Formula  System  Theory  Bond distance of the new N–Mg bond in the final state [angstrom]
MgCl2 (10-14) surface  ligand transfer Cl* + Si(CH3)3(NMe2) → NMe2* + SiCl(CH3)3, which hands NMe2 to a top Mg atom (originally bonded to 5 Cl), 1.56 nm² cell  r2SCAN+rVV10  2.08